Calculated properties

* otherwise H-covered Si(110), reaction SiH3CH3(g) → SiH2CH3* + H* (dissociative adsorption) at two top atoms that surface each other across a trough (bare Si and bare Si), 1.25 nm² cell: transition-state theory on HSE06-D3(BJ)//r²SCAN+rVV10 (remark: r2SCAN+rVV10 missed its lab check on barriers) log10 of the rate constant in s⁻¹ from the adsorbed state at 800 °C 12.1, log10 of the rate constant in s⁻¹ from the adsorbed state at 1000 °C 12.2
* Cu(111) with a terrace Cl density of 4.6 per nm², etch step *CuCl + *Cl → CuCl2(g) (the Cu is an adatom, and takes Cl from the terrace), A = 0.88 nm² per surface cell: transition-state theory on RPBE//r²SCAN+rVV10 (remark: not checked against measurements; the products lie above the transition state) log10(k/s⁻¹) for barrier crossing at 25 °C 10.5, log10(k/s⁻¹) for barrier crossing at 250 °C 11.5, log10(k/s⁻¹) for barrier crossing at 600 °C 12.0
* (2×1) phase of H-covered Si(001), reaction H* + H* → H2(g) (recombinative desorption) at facing atoms of two dimer rows (Ge-H and Ge-H), lateral cell area of 2.36 nm²: transition-state theory on RPBE//r²SCAN+rVV10 (remark: r2SCAN+rVV10 missed its lab check on barriers; the path was followed in a higher electronic state) log10(k/s⁻¹) at 400 °C 0.6, log10(k/s⁻¹) at 600 °C 3.6, log10(k/s⁻¹) at 800 °C 5.4, log10(k/s⁻¹) at 1000 °C 6.7
* amorphous SiO₂ surface bearing 1.4 free OH groups per square nanometer, etch step (*O)3SiF + HF(g) + HF(g) → (*O)2SiF2 + *OH + HF(g) (HF breaking the Si-O back bond, with a second HF as the proton's relay), cleavage of the 1.65 Å bond of the Si initially coordinated by F at 1.58 Å and O at 1.63, 1.63 and 1.65 Å, cell area 1.45 nm²: transition-state theory on rev-vdW-DF2//r²SCAN+rVV10 (remark: r2SCAN+rVV10 missed its lab check on barriers; a lower adsorbed state, with the proton already passed, may exist; a lower path may exist; one patch of a glass that a learned potential made; one site of one small amorphous model; other bonds change too; the surface is metastable, as it has a lower form) log10 of the rate constant in s⁻¹ for reaction from the adsorbed state at 25 °C -2.9, log10 of the rate constant in s⁻¹ for reaction from the adsorbed state at 250 °C 3.6, log10 of the rate constant in s⁻¹ for reaction from the adsorbed state at 600 °C 7.1
* hydroxylated In₂O₃ (bixbyite) (111), 3.4 bridging OH/nm^2, reaction O-H* + HfCl4 → O-HfCl3* + HCl (first ligand exchange), lateral cell area of 1.78 nm²: transition-state theory on RPBE//r²SCAN+rVV10 (remark: r2SCAN+rVV10 missed its lab check on barriers; the products lie above the transition state; the saddle may be that of another motion) log10 of the rate constant in s⁻¹ from the adsorbed state at 100 °C -0.6, log10 of the rate constant in s⁻¹ from the adsorbed state at 200 °C 2.4, log10 of the rate constant in s⁻¹ from the adsorbed state at 300 °C 4.4, log10 of the rate constant in s⁻¹ from the adsorbed state at 400 °C 5.8
* GaF₃(01-12) at its fivefold site, ligand transfer F* + AlCl(CH3)2 → CH3* + AlFCl(CH3), which hands CH3 to a top Ga atom (originally bonded to 5 F), A = 2.01 nm² per surface cell: transition-state theory on RPBE//r²SCAN+rVV10 (remark: r2SCAN+rVV10 missed its lab check on barriers; the products lie above the transition state) log10 of the rate constant (s⁻¹) from the adsorbed state at 150 °C 1.2, log10 of the rate constant (s⁻¹) from the adsorbed state at 250 °C 3.2, log10 of the rate constant (s⁻¹) from the adsorbed state at 350 °C 4.5
* AlN(10-10) with full NH₂ coverage of the surface Al sites and full H coverage of the surface N sites (one per site), reaction N-H* + AlCl3 → N-AlCl2* + HCl (first ligand exchange), lateral cell area of 0.93 nm²: transition-state theory on HSE06-D3(BJ)//r²SCAN+rVV10 (remark: r2SCAN+rVV10 missed its lab check on barriers; the products lie above the transition state) log10 of the rate constant in s⁻¹ from the adsorbed state at 100 °C 4.3, log10 of the rate constant in s⁻¹ from the adsorbed state at 200 °C 6.1, log10 of the rate constant in s⁻¹ from the adsorbed state at 300 °C 7.3, log10 of the rate constant in s⁻¹ from the adsorbed state at 400 °C 8.2
* biaxially strained (+1.5%) clean Si(001)-(2×1), reaction Sb (second layer) + Si (top layer) → Sb (top layer) + Si (second layer) (direct exchange between the top two layers; the two bonded atoms swap places directly, with no adatom or vacancy to help), lateral cell area of 2.44 nm²: transition-state theory on r²SCAN+rVV10 (remark: not checked against measurements; a bare dimer is flat rather than buckled in some state; its electronic state is in doubt; on this stretched face a flat dimer may be lower) log10(k/s⁻¹) at 400 °C 5.7, log10(k/s⁻¹) at 600 °C 7.5, log10(k/s⁻¹) at 800 °C 8.6, log10(k/s⁻¹) at 1000 °C 9.3
* a-HfO₂ with 6.7 F/nm², ligand transfer F* + AlCl(CH3)2 → Cl* + AlF(CH3)2, which hands Cl to a top Hf atom (originally bonded to 5 F and 1 O), A = 1.19 nm² per surface cell: transition-state theory on r²SCAN+rVV10 (remark: this method missed its lab check on barriers; a higher saddle may lie on the way; a lower path may exist; one patch of a glass that a learned potential made; the barrier may be largely the molecule's release from another site; the products lie above the transition state; the surface is metastable, as it has a lower form) log10 of the rate constant (s⁻¹) from the adsorbed state at 150 °C 4.0, log10 of the rate constant (s⁻¹) from the adsorbed state at 250 °C 5.6, log10 of the rate constant (s⁻¹) from the adsorbed state at 350 °C 6.7
* hydrogen-passivated (2×1) reconstruction of the germanium (001) surface, outside the reaction site, reaction H* + Cl* → HCl(g) (recombinative desorption) at the two atoms of one dimer (Ge-H and Sn-Cl), lateral cell area of 2.56 nm²: transition-state theory on rev-vdW-DF2//r²SCAN+rVV10 (remark: r2SCAN+rVV10 missed its lab check on barriers; the products lie above the transition state) log10(k/s⁻¹) at 300 °C 1.0, log10(k/s⁻¹) at 400 °C 2.8, log10(k/s⁻¹) at 500 °C 4.1
* Re(0001) with a terrace F density of 3.8 per nm², etch step *ReF + *F → ReF2(g) (the Re is an adatom, and takes F from the terrace), A = 1.05 nm² per surface cell: transition-state theory on RPBE//r²SCAN+rVV10 (remark: not checked against measurements; the products lie above the transition state) log10(k/s⁻¹) for barrier crossing at 25 °C 6.1, log10(k/s⁻¹) for barrier crossing at 250 °C 9.0, log10(k/s⁻¹) for barrier crossing at 600 °C 10.6
* Al(111) with a terrace Cl density of 0.9 per nm², etch step *AlCl2 + *Cl → AlCl3(g) (the Al is an adatom, and takes Cl from the terrace), A = 1.10 nm² per surface cell: transition-state theory on r²SCAN+rVV10 (remark: not checked against measurements; the products lie above the transition state) log10(k/s⁻¹) for barrier crossing at 25 °C 10.7, log10(k/s⁻¹) for barrier crossing at 250 °C 11.5, log10(k/s⁻¹) for barrier crossing at 600 °C 11.9
* otherwise H-covered Si(001)-2×1, reaction Ge2H6(g) → GeH3* + GeH3* (dissociative adsorption; GeH3 goes to the Si atom and GeH3 to the C atom) at the two atoms of one dimer (bare Si and bare C), 2.36 nm² cell: transition-state theory on ωB97M-V//r²SCAN+rVV10 (remark: r2SCAN+rVV10 missed its lab check on barriers) log10 of the rate constant in s⁻¹ from the adsorbed state at 800 °C 9.6, log10 of the rate constant in s⁻¹ from the adsorbed state at 1000 °C 10.0
* fluorinated β-Ga₂O₃(010) with 11.6 F/nm², ligand transfer F* + NbCl5 → Cl* + NbFCl4, which hands Cl to a top Ga atom (originally bonded to 3 F and 2 O), A = 1.37 nm² per surface cell: transition-state theory on RPBE//r²SCAN+rVV10 (remark: r2SCAN+rVV10 missed its lab check on barriers; a higher saddle may lie on the way; a lower path may exist; the products lie above the transition state; the surface is metastable, as it has a lower form) log10 of the rate constant (s⁻¹) from the adsorbed state at 150 °C 5.4, log10 of the rate constant (s⁻¹) from the adsorbed state at 250 °C 6.7, log10 of the rate constant (s⁻¹) from the adsorbed state at 350 °C 7.6
* H-Ge(100) surface (2×1, 1 H on each dimer atom), etch step (*Ge)2(*GeH)GeH + H2O(g) + NH3(g) → (*Ge)2(*GeH)Ge(OH) + H2(g) + NH3(g) (H2O replacing H, with NH3 as the proton's relay), 1.28 nm² slab model: transition-state theory on HSE06-D3(BJ)//r²SCAN+rVV10 (remark: r2SCAN+rVV10 missed its lab check on barriers) log10 of the rate constant in s⁻¹ for reaction from the adsorbed state at 25 °C -13.9, log10 of the rate constant in s⁻¹ for reaction from the adsorbed state at 250 °C -3.5, log10 of the rate constant in s⁻¹ for reaction from the adsorbed state at 600 °C 2.0
* bare (-111) surface of monoclinic ZrO₂, ligand transfer O* + Hacnac → O-H* + acnac* (acnac = 4-iminopent-2-en-2-olate), which hands acnac to a top Zr atom (originally bonded to 6 O), A = 1.33 nm² per surface cell: transition-state theory on ωB97M-V//r²SCAN+rVV10 (remark: not checked against measurements; the barrier may be largely the molecule's release from another site) log10 of the rate constant (s⁻¹) from the adsorbed state at 150 °C 8.4, log10 of the rate constant (s⁻¹) from the adsorbed state at 250 °C 9.2, log10 of the rate constant (s⁻¹) from the adsorbed state at 350 °C 9.8
* otherwise clean (001) surface of Si₀.₂₅Ge₀.₇₅, 2×1 reconstructed, reaction Cl* + H* → HCl(g) (recombinative desorption) at neighbouring atoms of two dimers in one row (Si-Cl and Si-H), lateral cell area of 2.51 nm²: transition-state theory on r²SCAN+rVV10 (remark: this method missed its lab check on barriers; one random arrangement of the alloy; the products lie above the transition state; the saddle may be that of another motion) log10(k/s⁻¹) at 300 °C -6.5, log10(k/s⁻¹) at 400 °C -3.4, log10(k/s⁻¹) at 500 °C -1.0
* GaN (11-20) surface, otherwise clean, reaction CH3* + H* → CH4(g) (recombinative desorption) at two bonded surface atoms (Ga-CH3 and N-H), lateral cell area of 1.14 nm²: transition-state theory on r²SCAN+rVV10 (remark: this method missed its lab check on barriers) log10(k/s⁻¹) at 700 °C 2.8, log10(k/s⁻¹) at 900 °C 4.6, log10(k/s⁻¹) at 1100 °C 5.8
* clean InP(110) surface, reaction Zn(CH3)2(g) → ZnCH3* + CH3* (dissociative adsorption; ZnCH3 goes to the P atom and CH3 to the In atom) at two top atoms that surface each other across a trough (bare In and bare P), lateral cell area of 1.47 nm²: transition-state theory on ωB97M-V//r²SCAN+rVV10 (remark: r2SCAN+rVV10 missed its lab check on barriers) log10 of the rate constant in s⁻¹ from the adsorbed state at 400 °C 10.8, log10 of the rate constant in s⁻¹ from the adsorbed state at 550 °C 11.3, log10 of the rate constant in s⁻¹ from the adsorbed state at 700 °C 11.6
* clean GaAs(110) surface, reaction Sn (adatom) + Ga (top layer) → Sn (top layer) + Ga (adatom) (an adatom's exchange into the top layer), lateral cell area of 1.35 nm²: transition-state theory on RPBE//r²SCAN+rVV10 (remark: not checked against measurements) log10(k/s⁻¹) at 400 °C 5.9, log10(k/s⁻¹) at 550 °C 7.2, log10(k/s⁻¹) at 700 °C 8.1
* hydroxylated α-Al2O3(0001), with 15.3 bridging OH per nm², reaction O-H* + AlCl3 → O-AlCl2* + HCl (first ligand exchange), 1.37 nm² cell: transition-state theory on HSE06-D3(BJ)//r²SCAN+rVV10 (remark: r2SCAN+rVV10 missed its lab check on barriers; the products lie above the transition state) log10 of the rate constant in s⁻¹ from the adsorbed state at 100 °C -0.7, log10 of the rate constant in s⁻¹ from the adsorbed state at 200 °C 2.2, log10 of the rate constant in s⁻¹ from the adsorbed state at 300 °C 4.2, log10 of the rate constant in s⁻¹ from the adsorbed state at 400 °C 5.5
* clean Ge(001)-2×1, reaction As (adatom) + Ge (top layer) → As (top layer) + Ge (adatom) (an adatom's exchange into the top layer), 2.56 nm² cell: transition-state theory on RPBE//r²SCAN+rVV10 (remark: not checked against measurements) log10(k/s⁻¹) at 300 °C 4.7, log10(k/s⁻¹) at 400 °C 5.8, log10(k/s⁻¹) at 500 °C 6.7
* otherwise H-covered Si(001)-2×1, with one Sn atom in the nearest like top site that isn't bonded to the site, reaction Si2H6(g) → SiH3* + SiH3* (dissociative adsorption) at the two atoms of one dimer (bare Si and bare Si), 2.36 nm² cell: transition-state theory on rev-vdW-DF2//r²SCAN+rVV10 (remark: r2SCAN+rVV10 missed its lab check on barriers) log10 of the rate constant in s⁻¹ from the adsorbed state at 800 °C 10.6, log10 of the rate constant in s⁻¹ from the adsorbed state at 1000 °C 10.9
* clean W(110), reaction EtSH → SEt* + H* (dissociative adsorption), lateral cell area of 1.13 nm²: transition-state theory on RPBE//r²SCAN+rVV10 (remark: r2SCAN+rVV10 missed its lab check on barriers) log10 of the rate constant in s⁻¹ from the adsorbed state at 100 °C 9.8, log10 of the rate constant in s⁻¹ from the adsorbed state at 200 °C 10.4, log10 of the rate constant in s⁻¹ from the adsorbed state at 300 °C 10.8, log10 of the rate constant in s⁻¹ from the adsorbed state at 400 °C 11.1
* Mo(110) with a terrace F density of 3.6 per nm², etch step *MoOF2 + *F → MoOF3(g) (the Mo is an adatom, and takes F from the terrace), A = 1.12 nm² per surface cell: transition-state theory on RPBE//r²SCAN+rVV10 (remark: not checked against measurements; the products lie above the transition state) log10(k/s⁻¹) for barrier crossing at 25 °C 6.0, log10(k/s⁻¹) for barrier crossing at 250 °C 8.7, log10(k/s⁻¹) for barrier crossing at 600 °C 10.2
* Si₀.₇₅Ge₀.₂₅ (001) 2x1, clean, fully strained to Si, in-plane strain −1.0%, reaction SiH3CH3(g) → SiH2CH3* + H* (dissociative adsorption; SiH2CH3 goes to the Ge atom and H to the Si atom) at the two atoms of one dimer (bare Si and bare Ge), lateral cell area of 2.36 nm²: transition-state theory on HSE06-D3(BJ)//r²SCAN+rVV10 (remark: r2SCAN+rVV10 missed its lab check on barriers; one random arrangement of the alloy) log10 of the rate constant in s⁻¹ from the adsorbed state at 800 °C 10.0, log10 of the rate constant in s⁻¹ from the adsorbed state at 1000 °C 10.4
* clean GaAs(110) surface, reaction Zn (adatom) + Ga (top layer) → Zn (top layer) + Ga (adatom) (an adatom's exchange into the top layer), lateral cell area of 1.35 nm²: transition-state theory on ωB97M-V//r²SCAN+rVV10 (remark: not checked against measurements) log10(k/s⁻¹) at 400 °C 4.4, log10(k/s⁻¹) at 550 °C 6.0, log10(k/s⁻¹) at 700 °C 7.0
* β-Si₃N₄(0001) terminated with 6.0 NH₂ and 6.0 NH groups per nm², reaction N-H* + SiH2(NHtBu)2 → N-SiH2(NHtBu)* + tBuNH2 (first ligand exchange), lateral cell area of 1.50 nm²: transition-state theory on r²SCAN+rVV10 (remark: this method missed its lab check on barriers) log10 of the rate constant in s⁻¹ from the adsorbed state at 100 °C -5.8, log10 of the rate constant in s⁻¹ from the adsorbed state at 200 °C -1.9, log10 of the rate constant in s⁻¹ from the adsorbed state at 300 °C 0.5, log10 of the rate constant in s⁻¹ from the adsorbed state at 400 °C 2.3
* clean 2×1-reconstructed Si(001) surface with one As atom at the nearest like surface site to which the reaction site is not bonded, reaction GeH4(g) → GeH3* + H* (dissociative adsorption) at the two atoms of one dimer (bare Si and bare Si), lateral cell area of 2.36 nm²: transition-state theory on r²SCAN+rVV10 (remark: this method missed its lab check on barriers) log10 of the rate constant in s⁻¹ from the adsorbed state at 800 °C 10.7, log10 of the rate constant in s⁻¹ from the adsorbed state at 1000 °C 11.0
* hydrogen-covered Si(001)-(2×1) surface, apart from the reaction site, with one gallium atom directly underneath that site, reaction SiHCl3(g) → SiHCl2* + Cl* (dissociative adsorption) at the two atoms of one dimer (bare Si and bare Si), lateral cell area of 2.36 nm²: transition-state theory on HSE06-D3(BJ)//r²SCAN+rVV10 (remark: r2SCAN+rVV10 missed its lab check on barriers) log10 of the rate constant in s⁻¹ from the adsorbed state at 800 °C 9.6, log10 of the rate constant in s⁻¹ from the adsorbed state at 1000 °C 10.0